Relaxed structures from a DFT study of S on N's site next to Si on Al's site in AlN (P63mc)

They can include metastable forms and reference structures, such as a clean host or a free molecule. Learned potentials proposed many of the starting structures, and made any amorphous part.

A periodic cell (Al149N149SSi, charge +2), relaxed in HSE06:
300
Lattice="15.5237 0 0 -7.7618 13.4439 0 0 0 14.9044" pbc="T T T"
N 7.758 9.815 1.835
N -6.177 12.567 1.823
N 6.169 12.568 1.835
N 0.006 1.78 1.913
N 3.105 1.792 1.907
N 6.211 1.794 1.896
N 9.312 1.794 1.895
N 12.414 1.798 1.893
N -1.55 4.48 1.899
N 1.551 4.48 1.898
N 4.656 4.477 1.895
N 7.762 4.48 1.895
N 10.865 4.481 1.892
N -3.106 7.174 1.899
N -0.001 7.17 1.895
N 3.102 7.17 1.896
N 6.206 7.162 1.893
N 9.315 7.165 1.893
N -4.666 9.872 1.913
N -1.555 9.86 1.898
N 1.55 9.858 1.896
N 4.659 9.861 1.896
N -3.106 12.549 1.907
N -0.005 12.55 1.895
N 3.095 12.55 1.893
Al 7.757 11.649 2.017
Al 1.563 0.889 2.446
Al -4.658 11.665 2.446
Al 4.668 0.903 2.477
Al 7.763 0.898 2.478
Al 10.86 0.899 2.475
Al 13.956 0.903 2.467
Al 0.001 3.588 2.48
Al 3.104 3.592 2.475
Al 6.211 3.587 2.478
Al 9.314 3.586 2.478
Al 12.416 3.592 2.475
Al -1.551 6.276 2.479
Al 1.549 6.275 2.479
Al 4.65 6.268 2.474
Al 7.76 6.268 2.475
Al 10.87 6.269 2.475
Al 6.201 8.948 2.464
Al 9.312 8.948 2.467
Al -3.103 8.964 2.48
Al -0.001 8.96 2.479
Al 3.099 8.96 2.479
Al -1.547 11.649 2.475
Al 1.543 11.649 2.474
Al 4.64 11.652 2.464
S 7.8 11.674 4.321
N 1.598 0.83 4.419
N 4.668 0.903 4.383
N 7.762 0.895 4.378
N 10.864 0.897 4.381
N 13.943 0.936 4.378
N 0.01 3.566 4.383
N 3.099 3.583 4.377
N 6.208 3.587 4.378
N 9.315 3.587 4.379
N 12.417 3.603 4.374
N -1.55 6.276 4.378
N 1.547 6.271 4.378
N 4.64 6.26 4.374
N 7.761 6.272 4.381
N 10.88 6.265 4.374
N 6.188 8.925 4.376
N 9.334 8.92 4.378
N -3.117 8.983 4.383
N -0.006 8.961 4.378
N 3.102 8.962 4.38
N -1.557 11.649 4.377
N 1.531 11.645 4.374
N -4.692 11.725 4.419
N 4.613 11.653 4.376
Al -0.018 1.796 4.985
Al 3.158 1.83 4.982
Al 6.227 1.803 4.968
Al 9.309 1.797 4.966
Al 12.386 1.839 4.967
Al -1.55 4.486 4.963
Al 1.552 4.487 4.969
Al 4.656 4.479 4.966
Al 7.763 4.476 4.966
Al 10.866 4.482 4.966
Al 6.183 7.123 4.965
Al 9.337 7.119 4.967
Al -3.101 7.171 4.963
Al 0 7.171 4.966
Al 3.096 7.167 4.965
Al -4.664 9.843 4.985
Al -1.548 9.857 4.969
Al 1.545 9.854 4.965
Al 4.644 9.852 4.975
Al -0.004 12.55 4.966
Al 3.05 12.549 4.965
Al -3.046 12.576 4.982
Al 7.761 9.565 5.074
Si -5.993 12.674 5.063
Al 5.953 12.695 5.074
N -6.171 12.571 6.793
N 0.003 1.785 6.87
N 3.112 1.797 6.867
N 6.213 1.795 6.863
N 9.314 1.794 6.862
N 12.419 1.796 6.864
N -1.551 4.48 6.86
N 1.554 4.48 6.864
N 4.658 4.481 6.862
N 7.763 4.482 6.862
N 10.867 4.482 6.862
N -3.106 7.173 6.86
N 0 7.171 6.863
N 3.104 7.169 6.862
N 6.208 7.169 6.863
N 9.316 7.17 6.864
N 7.764 9.834 6.905
N -4.663 9.867 6.87
N -1.553 9.862 6.864
N 1.551 9.86 6.862
N 4.66 9.862 6.872
N 3.102 12.548 6.863
N -3.098 12.553 6.868
N -0.001 12.55 6.862
N 6.188 12.564 6.905
Al 7.745 11.643 7.447
Al 1.562 0.943 7.481
Al 4.672 0.906 7.465
Al 7.765 0.899 7.454
Al 10.861 0.9 7.455
Al 13.962 0.924 7.493
Al 0 3.598 7.455
Al 3.109 3.6 7.46
Al 6.212 3.588 7.454
Al 9.314 3.586 7.453
Al 12.417 3.594 7.456
Al -1.551 6.275 7.451
Al 1.551 6.276 7.453
Al 4.651 6.271 7.455
Al 7.762 6.268 7.455
Al 10.872 6.269 7.456
Al 6.186 8.945 7.489
Al 9.333 8.942 7.493
Al -3.094 8.957 7.455
Al 0.001 8.961 7.453
Al 3.096 8.959 7.453
Al -4.612 11.638 7.481
Al -1.539 11.649 7.46
Al 1.546 11.649 7.455
Al 4.629 11.641 7.489
N 7.762 0.897 9.349
N 10.867 0.897 9.348
N 0.001 3.585 9.347
N 6.209 3.586 9.349
N 9.315 3.586 9.348
N 12.42 3.587 9.349
N -1.553 6.274 9.347
N 1.551 6.274 9.348
N 4.656 6.274 9.348
N 7.762 6.275 9.348
N 10.868 6.275 9.349
N -3.105 8.965 9.347
N -0.001 8.963 9.348
N 3.102 8.962 9.347
N 1.551 11.652 9.348
N 7.774 11.66 9.332
N 1.555 0.889 9.354
N 4.659 0.898 9.352
N 13.972 0.901 9.371
N 3.104 3.585 9.351
N 6.208 8.963 9.37
N 9.318 8.962 9.371
N -4.663 11.658 9.354
N -1.554 11.652 9.351
N 4.656 11.651 9.37
Al 0 1.803 9.946
Al 3.114 1.799 9.944
Al 6.215 1.797 9.941
Al 9.313 1.795 9.937
Al 12.41 1.8 9.944
Al -1.553 4.485 9.938
Al 1.552 4.485 9.94
Al 4.659 4.482 9.939
Al 7.763 4.48 9.937
Al 10.866 4.482 9.937
Al -3.103 7.169 9.938
Al -0.001 7.171 9.936
Al 3.102 7.169 9.937
Al 6.208 7.161 9.943
Al 9.315 7.159 9.944
Al -4.649 9.855 9.946
Al -1.55 9.858 9.94
Al 1.549 9.858 9.937
Al 4.646 9.853 9.947
Al 7.763 9.86 9.947
Al 0.001 12.55 9.939
Al 6.21 12.55 9.947
Al -3.095 12.554 9.944
Al 3.095 12.553 9.943
Al -6.209 12.549 9.964
N 0.003 1.799 11.833
N 3.108 1.795 11.834
N 6.21 1.793 11.835
N 9.313 1.794 11.832
N 12.414 1.796 11.835
N -1.552 4.482 11.834
N 1.552 4.481 11.835
N 4.657 4.481 11.834
N 7.762 4.481 11.832
N 10.866 4.482 11.832
N -3.105 7.171 11.834
N -0.001 7.17 11.833
N 3.103 7.169 11.833
N 6.209 7.164 11.833
N 9.314 7.165 11.835
N -4.651 9.859 11.833
N -1.553 9.86 11.835
N 1.55 9.859 11.833
N 4.65 9.855 11.834
N 7.762 9.865 11.85
N -0.002 12.549 11.834
N 6.214 12.546 11.85
N -3.102 12.551 11.834
N 3.098 12.552 11.833
N -6.212 12.547 11.86
Al 1.555 0.914 12.414
Al 4.661 0.9 12.422
Al 7.763 0.898 12.42
Al 10.861 0.899 12.42
Al 13.968 0.911 12.408
Al -0.001 3.593 12.424
Al 3.105 3.59 12.421
Al 6.21 3.586 12.42
Al 9.314 3.586 12.418
Al 12.417 3.59 12.42
Al -1.552 6.275 12.42
Al 1.55 6.275 12.42
Al 4.653 6.271 12.419
Al 7.761 6.269 12.42
Al 10.87 6.271 12.42
Al -3.099 8.96 12.424
Al 0 8.961 12.42
Al 3.097 8.959 12.421
Al 6.197 8.953 12.406
Al 9.325 8.954 12.408
Al -4.641 11.646 12.414
Al 4.642 11.647 12.406
Al -1.549 11.651 12.421
Al 1.547 11.65 12.419
Al 7.758 11.65 12.442
N 1.556 0.918 14.307
N 4.657 0.897 14.323
N 7.761 0.897 14.317
N 10.865 0.897 14.317
N 13.969 0.917 14.303
N -0.001 3.587 14.324
N 3.104 3.588 14.32
N 6.209 3.586 14.317
N 9.314 3.586 14.316
N 12.418 3.59 14.317
N -1.553 6.274 14.319
N 1.55 6.274 14.317
N 4.651 6.27 14.317
N 7.761 6.273 14.317
N 10.87 6.272 14.317
N 6.192 8.948 14.299
N -3.105 8.962 14.324
N -0.002 8.962 14.317
N 3.099 8.96 14.318
N 9.33 8.951 14.303
N -4.638 11.645 14.307
N 1.546 11.65 14.317
N 4.636 11.645 14.299
N -1.551 11.651 14.32
N 7.758 11.65 14.382
Al 7.758 9.797 14.841
Al -6.163 12.575 14.83
Al 6.153 12.577 14.841
Al -0.002 1.8 14.899
Al 3.112 1.804 14.901
Al 6.214 1.796 14.9
Al 9.312 1.795 14.9
Al 12.409 1.804 14.896
Al -1.554 4.485 14.903
Al 1.552 4.486 14.902
Al 4.658 4.481 14.9
Al 7.762 4.479 14.9
Al 10.865 4.481 14.899
Al -3.103 7.168 14.903
Al -0.001 7.17 14.901
Al 3.1 7.168 14.901
Al 6.202 7.157 14.896
Al 9.318 7.157 14.896
Al -4.652 9.855 14.899
Al -1.55 9.858 14.902
Al 1.548 9.857 14.901
Al 4.648 9.854 14.893
Al -3.092 12.55 14.901
Al 0 12.55 14.9
Al 3.089 12.549 14.896

A periodic cell (Al149N149SSi, charge +1, net moment 1 μB), relaxed in HSE06:
300
Lattice="15.5237 0 0 -7.7618 13.4439 0 0 0 14.9044" pbc="T T T"
Al -1.553 4.485 0
Al 1.554 4.483 0.002
Al 4.656 4.479 0
Al -3.103 7.169 0
Al 0 7.17 0.001
Al 3.101 7.168 0.002
Al -1.551 9.86 0.002
Al 1.549 9.858 0.002
Al -0.003 12.549 0
N 7.76 9.826 1.846
N -6.179 12.566 1.812
N 6.179 12.563 1.846
N -0.006 1.788 1.891
N 3.104 1.79 1.891
N 6.219 1.799 1.882
N 9.314 1.794 1.895
N 12.413 1.797 1.892
N -1.551 4.481 1.899
N 1.554 4.477 1.902
N 4.654 4.475 1.898
N 7.763 4.481 1.895
N 10.865 4.481 1.893
N -3.105 7.172 1.899
N 0 7.171 1.899
N 3.103 7.169 1.9
N 6.206 7.164 1.897
N 9.314 7.163 1.892
N -4.664 9.857 1.891
N -1.556 9.863 1.902
N 1.55 9.858 1.9
N 4.658 9.86 1.899
N -3.108 12.549 1.89
N -0.007 12.549 1.898
N 3.097 12.549 1.897
Al 7.767 11.655 2.124
Al 1.551 0.893 2.44
Al -4.661 11.653 2.44
Al 4.671 0.905 2.465
Al 7.762 0.899 2.48
Al 10.861 0.899 2.479
Al 13.959 0.904 2.469
Al 0 3.585 2.481
Al 3.105 3.578 2.491
Al 6.211 3.585 2.48
Al 9.314 3.586 2.48
Al 12.416 3.591 2.477
Al -1.551 6.275 2.482
Al 1.55 6.271 2.484
Al 4.651 6.266 2.48
Al 7.761 6.269 2.479
Al 10.87 6.27 2.477
Al 9.314 8.949 2.469
Al -3.105 8.964 2.481
Al -0.004 8.963 2.484
Al 3.1 8.961 2.483
Al 6.204 8.953 2.471
Al -1.559 11.656 2.491
Al 1.542 11.651 2.48
Al 4.646 11.653 2.471
N 4.709 0.927 4.348
N 1.543 0.887 4.36
N 7.772 0.898 4.379
N 10.862 0.898 4.382
N 13.932 0.937 4.377
N 0.002 3.574 4.382
N 3.105 3.56 4.391
N 6.216 3.594 4.379
N 9.317 3.587 4.38
N 12.416 3.602 4.376
N -1.551 6.275 4.38
N 1.549 6.267 4.382
N 4.642 6.258 4.378
N 7.761 6.27 4.382
N 10.879 6.264 4.376
N 6.192 8.93 4.379
N 9.329 8.909 4.377
N -3.114 8.971 4.382
N -0.008 8.964 4.382
N 3.102 8.962 4.383
N -4.67 11.649 4.36
N 1.531 11.647 4.378
N -1.574 11.665 4.391
N 4.62 11.654 4.379
S 7.898 11.73 4.388
Al -0.02 1.793 4.972
Al 3.153 1.762 5
Al 6.234 1.807 4.963
Al 9.312 1.797 4.968
Al 12.387 1.833 4.97
Al -1.55 4.485 4.965
Al 1.558 4.472 4.969
Al 4.653 4.468 4.968
Al 7.764 4.478 4.968
Al 10.867 4.482 4.968
Al 6.187 7.129 4.967
Al 9.333 7.123 4.97
Al -3.101 7.171 4.965
Al 0 7.171 4.967
Al 3.098 7.165 4.967
Al -4.667 9.842 4.972
Al -1.558 9.869 4.969
Al 1.544 9.856 4.967
Al 4.648 9.854 4.975
Al 3.058 12.55 4.967
Al -3.108 12.605 5
Al -0.014 12.551 4.968
Al 7.766 9.611 5.059
Al 5.997 12.677 5.059
Si -5.743 12.817 5.148
N 0.005 1.785 6.869
N 3.114 1.817 6.9
N 6.214 1.795 6.864
N 9.315 1.795 6.866
N 12.418 1.798 6.868
N -1.552 4.481 6.863
N 1.553 4.484 6.867
N 4.661 4.485 6.866
N 7.764 4.482 6.866
N 10.867 4.482 6.865
N -3.105 7.172 6.863
N 0 7.171 6.864
N 3.105 7.17 6.865
N 6.208 7.168 6.865
N 9.317 7.167 6.868
N 7.76 9.827 6.906
N -4.662 9.868 6.869
N -1.551 9.859 6.867
N 1.552 9.86 6.865
N 4.659 9.86 6.873
N -3.079 12.544 6.9
N 3.101 12.548 6.865
N -6.184 12.563 6.854
N 0.005 12.55 6.866
N 6.181 12.563 6.906
Al 7.748 11.644 7.439
Al 1.567 0.937 7.492
Al 4.666 0.902 7.468
Al 7.764 0.898 7.454
Al 10.862 0.899 7.456
Al 13.966 0.92 7.485
Al 0.002 3.593 7.452
Al 3.11 3.606 7.465
Al 6.211 3.587 7.454
Al 9.315 3.586 7.454
Al 12.418 3.593 7.456
Al -1.551 6.275 7.451
Al 1.55 6.276 7.452
Al 4.654 6.272 7.455
Al 7.762 6.27 7.456
Al 10.872 6.27 7.456
Al 6.189 8.946 7.484
Al 9.331 8.947 7.485
Al -3.098 8.961 7.452
Al 0 8.96 7.452
Al 3.098 8.959 7.454
Al -4.615 11.645 7.493
Al -1.532 11.646 7.465
Al 4.632 11.643 7.484
Al 1.548 11.65 7.455
N 0.001 3.587 9.348
N 9.316 3.586 9.35
N -1.552 6.275 9.348
N 1.552 6.276 9.349
N -3.103 8.964 9.348
N 0.001 8.962 9.349
N 3.103 8.962 9.35
N 7.768 11.655 9.335
N 1.553 0.896 9.368
N 4.662 0.9 9.36
N 7.764 0.897 9.351
N 10.867 0.897 9.35
N 13.971 0.902 9.368
N 3.105 3.594 9.359
N 6.21 3.587 9.351
N 12.42 3.587 9.35
N 4.657 6.276 9.351
N 7.762 6.275 9.35
N 10.868 6.274 9.35
N 6.206 8.962 9.368
N 9.319 8.961 9.368
N -1.545 11.648 9.359
N 4.654 11.65 9.368
N -4.658 11.653 9.368
N 1.553 11.651 9.351
Al -0.001 1.803 9.947
Al 3.115 1.802 9.941
Al 6.215 1.797 9.941
Al 9.314 1.795 9.937
Al 12.412 1.799 9.942
Al -1.552 4.485 9.937
Al 1.552 4.487 9.94
Al 4.66 4.485 9.941
Al 7.763 4.481 9.937
Al 10.867 4.482 9.938
Al -3.102 7.17 9.937
Al 0 7.171 9.937
Al 3.103 7.169 9.939
Al 6.208 7.163 9.943
Al 9.316 7.161 9.942
Al -4.649 9.853 9.947
Al -1.548 9.856 9.94
Al 1.55 9.858 9.939
Al 4.648 9.854 9.947
Al 7.762 9.859 9.941
Al 0.004 12.549 9.941
Al 6.21 12.549 9.941
Al -3.092 12.552 9.941
Al 3.097 12.551 9.943
Al -6.21 12.548 9.954
N -0.001 1.8 11.834
N 3.109 1.797 11.833
N 6.213 1.795 11.836
N 9.314 1.794 11.833
N 12.414 1.796 11.834
N -1.553 4.483 11.834
N 1.551 4.484 11.836
N 4.659 4.483 11.835
N 7.763 4.481 11.833
N 10.867 4.482 11.834
N -3.104 7.17 11.834
N 0 7.171 11.835
N 3.104 7.17 11.836
N 6.209 7.165 11.835
N 9.314 7.165 11.834
N -4.652 9.855 11.834
N -1.551 9.858 11.836
N 1.551 9.859 11.836
N 4.651 9.856 11.836
N 7.761 9.861 11.842
N -6.212 12.547 11.85
N 0.002 12.549 11.835
N 6.211 12.546 11.842
N -3.099 12.55 11.833
N 3.099 12.551 11.835
Al 1.555 0.911 12.408
Al 4.661 0.899 12.418
Al 7.764 0.897 12.42
Al 10.863 0.899 12.421
Al 13.968 0.907 12.408
Al 0 3.593 12.423
Al 3.106 3.59 12.419
Al 6.211 3.588 12.42
Al 9.314 3.586 12.419
Al 12.418 3.589 12.42
Al -1.551 6.275 12.421
Al 1.551 6.275 12.423
Al 4.654 6.272 12.423
Al 7.761 6.27 12.421
Al 10.869 6.272 12.42
Al -3.099 8.959 12.423
Al 0 8.962 12.423
Al 3.099 8.96 12.424
Al 6.2 8.955 12.41
Al 9.321 8.955 12.408
Al -4.644 11.647 12.408
Al 4.646 11.648 12.41
Al 7.758 11.65 12.428
Al -1.548 11.65 12.419
Al 1.549 11.651 12.423
N 1.553 0.915 14.298
N 4.658 0.898 14.315
N 7.764 0.895 14.315
N 10.865 0.897 14.317
N 13.966 0.91 14.301
N -0.001 3.59 14.319
N 3.105 3.589 14.316
N 6.209 3.588 14.315
N 9.314 3.585 14.316
N 12.419 3.589 14.317
N -1.552 6.275 14.319
N 1.551 6.274 14.321
N 4.653 6.271 14.32
N 7.761 6.273 14.317
N 10.87 6.272 14.317
N -3.101 8.961 14.319
N -0.002 8.962 14.321
N 3.1 8.961 14.321
N 6.196 8.952 14.304
N 9.323 8.952 14.301
N -4.641 11.644 14.298
N 1.547 11.65 14.32
N 4.64 11.646 14.304
N 7.757 11.649 14.349
N -1.55 11.65 14.316
Al -6.175 12.568 14.831
Al -0.004 1.799 14.891
Al 3.11 1.801 14.895
Al 6.215 1.796 14.895
Al 9.312 1.794 14.902
Al 12.412 1.801 14.898
Al 7.762 4.48 14.902
Al 10.865 4.481 14.9
Al 6.204 7.16 14.901
Al 9.317 7.161 14.898
Al 7.76 9.816 14.852
Al -4.654 9.853 14.891
Al 4.65 9.856 14.898
Al -3.096 12.549 14.895
Al 3.093 12.549 14.901
Al 6.171 12.568 14.852

A periodic cell (Al149N149SSi), relaxed in HSE06:
300
Lattice="15.5237 0 0 -7.7618 13.4439 0 0 0 14.9044" pbc="T T T"
Al 9.313 1.794 -0.001
Al -1.552 4.483 0.002
Al 1.556 4.478 0.007
Al 4.654 4.476 0.004
Al 7.762 4.481 -0.001
Al -3.103 7.171 0.002
Al -0.001 7.17 0.006
Al 3.101 7.167 0.006
Al 6.204 7.161 -0.001
Al -1.554 9.864 0.007
Al 1.547 9.858 0.006
Al -0.007 12.549 0.004
Al 3.093 12.549 -0.001
N 7.756 9.824 1.844
N -6.189 12.56 1.799
N 6.176 12.561 1.844
N -0.014 1.791 1.875
N 3.102 1.783 1.878
N 6.232 1.806 1.86
N 9.317 1.796 1.894
N 12.411 1.797 1.891
N -1.552 4.482 1.899
N 1.556 4.471 1.906
N 4.652 4.469 1.902
N 7.765 4.483 1.894
N 10.867 4.482 1.893
N -3.104 7.172 1.899
N 0 7.171 1.904
N 3.101 7.167 1.903
N 6.203 7.161 1.898
N 9.313 7.163 1.891
N -4.666 9.848 1.875
N -1.56 9.868 1.906
N 1.547 9.858 1.903
N 4.655 9.858 1.899
N -0.014 12.55 1.902
N 3.093 12.548 1.898
N -3.115 12.551 1.878
Al 7.765 11.654 2.171
Al 1.541 0.887 2.444
Al -4.671 11.647 2.444
Al 4.683 0.912 2.451
Al 7.762 0.901 2.481
Al 10.862 0.899 2.481
Al 13.961 0.902 2.471
Al 0 3.579 2.484
Al 3.105 3.557 2.51
Al 6.213 3.583 2.481
Al 9.315 3.586 2.482
Al 12.418 3.589 2.479
Al -1.552 6.274 2.486
Al 1.55 6.265 2.49
Al 4.648 6.259 2.485
Al 7.761 6.269 2.481
Al 10.869 6.272 2.479
Al -3.111 8.967 2.484
Al -0.01 8.966 2.49
Al 3.097 8.959 2.487
Al 6.203 8.952 2.474
Al 9.313 8.952 2.471
Al -1.577 11.667 2.51
Al 1.535 11.652 2.485
Al 4.644 11.652 2.474
N 1.493 0.895 4.326
N 4.783 0.97 4.302
N -4.689 11.602 4.326
N 7.792 0.903 4.379
N 10.863 0.898 4.383
N 13.918 0.934 4.376
N 3.109 3.53 4.406
N -0.004 3.574 4.383
N 6.23 3.609 4.379
N 9.321 3.59 4.382
N 12.415 3.601 4.378
N 4.639 6.25 4.382
N -1.552 6.275 4.383
N 1.548 6.259 4.387
N 7.761 6.271 4.383
N 10.878 6.264 4.378
N 6.182 8.92 4.379
N 9.32 8.898 4.376
N -3.117 8.965 4.383
N -0.016 8.967 4.387
N 3.095 8.958 4.386
N 1.522 11.648 4.382
N -1.599 11.684 4.406
N 4.606 11.65 4.379
S 7.896 11.73 4.406
Al 3.174 1.668 5.026
Al -0.021 1.782 4.964
Al 6.259 1.822 4.96
Al 9.32 1.799 4.971
Al 12.388 1.83 4.971
Al -1.548 4.484 4.966
Al 1.566 4.451 4.97
Al 4.648 4.451 4.97
Al 7.769 4.484 4.971
Al 10.87 4.484 4.969
Al 6.184 7.125 4.968
Al 9.331 7.125 4.971
Al -3.101 7.174 4.966
Al -0.002 7.17 4.967
Al 3.096 7.159 4.969
Al 7.758 9.626 5.048
Al -4.678 9.847 4.964
Al -1.573 9.887 4.97
Al 1.537 9.858 4.969
Al 4.644 9.852 4.974
Al 3.052 12.55 4.968
Al -0.031 12.556 4.97
Al -3.179 12.671 5.026
Al 6.006 12.662 5.048
Si -5.578 12.913 5.194
N 0.006 1.785 6.869
N 3.125 1.845 6.944
N 6.221 1.8 6.867
N 9.32 1.798 6.87
N 12.417 1.8 6.87
N -1.551 4.482 6.866
N 1.552 4.488 6.871
N 4.667 4.492 6.871
N 7.769 4.485 6.87
N 10.87 4.484 6.867
N -3.104 7.172 6.866
N 0 7.171 6.866
N 3.104 7.17 6.868
N 6.208 7.167 6.867
N 9.319 7.166 6.87
N 7.756 9.821 6.904
N -4.661 9.869 6.869
N -1.547 9.856 6.871
N 1.552 9.859 6.868
N 4.656 9.859 6.873
N -3.05 12.54 6.944
N 3.101 12.549 6.867
N -6.19 12.56 6.87
N 0.014 12.552 6.871
N 6.173 12.563 6.904
Al 0.005 3.589 7.449
Al -3.1 8.966 7.449
Al 7.754 11.648 7.42
Al 1.578 0.934 7.488
Al 4.667 0.903 7.475
Al 7.765 0.898 7.455
Al 10.865 0.899 7.456
Al 13.97 0.917 7.477
Al 3.113 3.618 7.473
Al 6.213 3.588 7.455
Al 9.318 3.588 7.455
Al 12.42 3.593 7.456
Al -1.55 6.276 7.451
Al 1.549 6.276 7.452
Al 4.655 6.274 7.456
Al 7.763 6.272 7.456
Al 10.873 6.272 7.456
Al 6.191 8.946 7.48
Al 0 8.96 7.452
Al 3.097 8.959 7.454
Al 9.331 8.953 7.477
Al -1.52 11.643 7.473
Al 4.633 11.644 7.48
Al -4.613 11.656 7.488
Al 1.551 11.651 7.456
N 0.001 3.589 9.348
N -1.551 6.275 9.349
N -3.101 8.963 9.348
N 7.765 11.654 9.33
N 1.553 0.9 9.372
N 4.669 0.904 9.371
N 7.768 0.897 9.354
N 10.869 0.896 9.352
N 13.971 0.903 9.365
N 3.106 3.607 9.371
N 6.213 3.591 9.354
N 9.318 3.588 9.352
N 12.42 3.588 9.352
N 1.551 6.279 9.351
N 4.658 6.28 9.353
N 7.762 6.277 9.352
N 10.87 6.274 9.352
N 0.003 8.96 9.351
N 3.102 8.962 9.351
N 6.204 8.961 9.367
N 9.319 8.96 9.364
N -1.533 11.643 9.371
N 1.557 11.65 9.353
N 4.652 11.648 9.367
N -4.654 11.651 9.372
Al 0 1.803 9.942
Al 3.116 1.807 9.933
Al 6.219 1.799 9.943
Al 9.316 1.795 9.937
Al 12.415 1.798 9.94
Al -1.55 4.485 9.936
Al 1.551 4.49 9.942
Al 4.662 4.489 9.944
Al 7.765 4.483 9.937
Al 10.869 4.483 9.939
Al -3.101 7.171 9.936
Al 0.001 7.171 9.939
Al 3.103 7.17 9.94
Al 6.209 7.165 9.943
Al 9.316 7.164 9.94
Al -4.648 9.855 9.942
Al -1.546 9.855 9.942
Al 1.551 9.858 9.94
Al 4.649 9.855 9.946
Al 7.762 9.862 9.932
Al -6.21 12.548 9.941
Al 0.008 12.549 9.944
Al 6.211 12.547 9.932
Al -3.087 12.551 9.933
Al 3.1 12.551 9.943
N -0.003 1.801 11.831
N 3.11 1.799 11.828
N 6.217 1.798 11.838
N 9.317 1.796 11.832
N 12.414 1.797 11.832
N -1.553 4.484 11.833
N 1.55 4.486 11.837
N 4.661 4.486 11.837
N 7.765 4.483 11.832
N 10.868 4.483 11.834
N -3.103 7.169 11.833
N 0 7.171 11.837
N 3.103 7.17 11.838
N 6.209 7.165 11.836
N 9.315 7.165 11.832
N -4.651 9.853 11.831
N -1.55 9.855 11.837
N 1.551 9.859 11.838
N 4.65 9.856 11.836
N 7.76 9.859 11.834
N -6.213 12.546 11.839
N -3.097 12.55 11.828
N 0.005 12.549 11.837
N 6.208 12.546 11.834
N 3.1 12.55 11.836
Al 1.555 0.909 12.399
Al 4.661 0.899 12.41
Al 7.767 0.897 12.419
Al 10.864 0.899 12.421
Al 13.968 0.904 12.404
Al 0 3.593 12.422
Al 3.106 3.59 12.416
Al 6.212 3.59 12.419
Al 9.315 3.586 12.419
Al 12.419 3.589 12.42
Al -1.551 6.275 12.423
Al 1.551 6.275 12.427
Al 4.655 6.273 12.426
Al 7.762 6.272 12.421
Al 10.87 6.273 12.42
Al -3.099 8.96 12.422
Al -0.001 8.962 12.427
Al 3.099 8.96 12.426
Al 6.202 8.957 12.41
Al 9.319 8.957 12.404
Al -4.645 11.648 12.399
Al 4.648 11.649 12.41
Al 7.758 11.65 12.418
Al -1.548 11.651 12.416
Al 1.549 11.651 12.426
N 1.551 0.912 14.287
N 4.66 0.899 14.306
N 7.768 0.894 14.311
N 10.865 0.896 14.317
N 13.964 0.907 14.296
N -0.001 3.591 14.316
N 3.104 3.588 14.311
N 6.21 3.593 14.311
N 9.315 3.586 14.315
N 12.419 3.589 14.316
N -1.552 6.275 14.32
N 1.55 6.273 14.325
N 4.652 6.27 14.323
N 7.761 6.274 14.317
N 10.869 6.273 14.316
N -3.1 8.96 14.316
N -0.003 8.962 14.325
N 3.099 8.96 14.323
N 6.195 8.952 14.304
N 9.319 8.952 14.296
N -4.645 11.643 14.287
N 1.546 11.649 14.323
N 4.64 11.645 14.304
N 7.753 11.647 14.329
N -1.55 11.65 14.311
Al -6.183 12.564 14.829
Al -0.004 1.797 14.885
Al 3.107 1.796 14.892
Al 6.217 1.798 14.884
Al 12.414 1.798 14.898
Al 10.866 4.482 14.902
Al 9.316 7.164 14.898
Al 7.759 9.823 14.854
Al -4.656 9.854 14.885
Al 4.65 9.856 14.9
Al -3.101 12.549 14.892
Al 6.176 12.564 14.854
